crystal  space group  theory  remark  net magnetic moment [μB per atom]
Co16Ge7VO32  P-43m  HSE  the magnetic order is undecided  0.84
platinum zinc antimonide Pt<sub>6</sub>ZnSb  Fm-3m, No. 225  GGA-PBEsol  -  0.00
tantalum niobium selenide Ta<sub>3</sub>NbSe<sub>2</sub>  P4mm, No. 99  r2SCAN+rVV10  -  0.00
barium bismuth oxide Ba<sub>7</sub>Bi<sub>3</sub>O<sub>2</sub>  I4/mmm, No. 139  r²SCAN  -  0.00
La8Hf15FeIr16  P-4m2  r²SCAN  -  0.00
barium scandium tantalum oxide Ba<sub>7</sub>ScTa<sub>16</sub>O<sub>48</sub>  P-31m, No. 162  r2SCANh  the magnetic order is undecided  0.01
cesium molybdenum chloride Cs<sub>3</sub>Mo<sub>2</sub>Cl<sub>9</sub>  P6<sub>3</sub>/mmc, No. 194  r2SCAN+U+rVV10  -  0.00
LuCu5  F-43m  r²SCAN  -  0.00
thallium tin iodide Tl<sub>4</sub>SnI<sub>6</sub>  Pbam, No. 55  r2SCAN+rVV10  -  0.00
Fe<sub>4</sub>Rh<sub>3</sub> intermetallic  R-3m, No. 166  r²SCAN  -  2.18
titanium germanide Ti<sub>2</sub>Ge<sub>3</sub>  Cmce, No. 64  r²SCAN  -  0.00
BaPt<sub>3</sub>Ga<sub>2</sub> intermetallic  P6/mmm, No. 191  DFT-LDA  -  0.00
Mg3AlMo4N8  P63/mmc  r²SCAN  -  0.00
lanthanum ruthenium boride LaRu<sub>2</sub>B<sub>2</sub>  Fddd, No. 70  r²SCAN  -  0.00
OsGa<sub>3</sub> intermetallic  P4<sub>2</sub>/mnm, No. 136  r2SCAN+rVV10  -  0.00
Ca2Pd3Al  R-3m  r2SCAN+rVV10  -  0.00
Zr<sub>3</sub>Ni intermetallic  Cmcm, No. 63  r²SCAN  -  0.00
YCuIn  P-62m  r²SCAN  -  0.00
β-lithium metatitanate  C2/c, No. 15  r²SCAN  -  0.00
In<sub>5</sub>P<sub>3</sub>S<sub>3</sub>  Pmm2, No. 25  r2SCAN+rVV10  -  0.00
iridium palladium boride IrPdB  Fdd2, No. 43  r²SCAN  -  0.00
CrGeSbO6  P42nm  r2SCAN+U+rVV10  -  0.00
lanthanum hafnium oxide La<sub>3</sub>HfO  Pm-3m, No. 221  r2SCAN+rVV10  -  0.00
MoSCl  F-43m, No. 216  r2SCAN+rVV10  -  0.00